{"compound": "GdOBr", "space_group": "P4/nmm, #129", "system": "-2% biaxial strain in the (001) plane", "method": "HSE06", "computed band gap [eV]": 5.58}
{"compound": "NaMn2InTe4", "space_group": "I-42m, #121", "method": "MACE-MPA-0 (machine-learned potential)", "lowest optical phonon at the zone centre (negative if imaginary) [cm⁻¹]": 43.73}
{"compound": "ScHO2", "space_group": "Cmc21, #36", "method": "r2SCAN+D3(BJ)", "volume [Å³ per atom]": 10.5}
{"compound": "Ca3TiMn2O9", "space_group": "P-3m1", "method": "PBE+U", "volume [Å³ per atom]": 11.5}
{"compound": "Nb2WMoS8", "space_group": "P3m1", "method": "GFN1-xTB (tight binding)", "remark": "doubtful: it relaxed to a cell whose proportions differ from the given one's by over 8%", "volume [Å³ per atom]": 16.8}
{"compound": "GeSe", "system": "two-dimensional (2D) nanosheet, +4.8% uniaxial strain along a shortest lattice vector", "method": "HSEsol", "remark": "doubtful: the k-points may have missed a band edge, or a crossing of bands", "electron affinity [eV]": 3.64}
{"compound": "K3NaSe2O6", "space_group": "P-3, #147", "method": "SevenNet-0 (machine-learned potential)", "volume [Å³ per atom]": 18.3}
{"compound": "B27-TiB", "method": "PBE", "density of states within about 0.2 eV of the Fermi level [states/eV per atom]": 0.499}
{"compound": "RuAl2", "space_group": "P-3m1, #164", "system": "on the lattice of CoAl2", "method": "rVV10", "remark": "doubtful: differences from other cells or methods may come from unequal k-meshes, smearings or other settings", "lowest optical phonon at the zone centre (negative if imaginary) [cm⁻¹]": 181.3}
{"compound": "NiAl2In", "space_group": "P2/m, #10", "system": "-2.4% biaxial strain in the (001) plane", "method": "PBE", "volume [Å³ per atom]": 16.5}
{"compound": "NbWSe2Te2", "space_group": "P3m1", "method": "optB88-vdW", "volume [Å³ per atom]": 25.1}
{"compound": "FeNiC2O6", "space_group": "R-3, #148", "method": "LDA", "remark": "not the ground state", "net moment [μB per atom]": 0.60}
{"compound": "TiBiFe2O6", "space_group": "R3", "method": "PET-OMat-S (machine-learned potential)", "bulk modulus [GPa]": 139}
{"compound": "Ca5Ni2VO10", "space_group": "I4/mmm, #139", "method": "PBE+U", "energy of formation [eV per atom]": -2.40}
{"compound": "MnRuP2", "space_group": "P21/m, #11", "system": "-1.5% biaxial strain in the (100) plane", "method": "PET-MAD-S 1.6 (machine-learned potential)", "volume [Å³ per atom]": 11.9}
{"compound": "Ta5N6", "space_group": "P63/mcm", "system": "+1% biaxial strain in the (0001) plane", "method": "PET-MAD-S 1.6 (machine-learned potential)", "energy relative to the unstrained cell [meV/atom]": 3.344, "mean in-plane stress, positive in tension [GPa]": 4.743}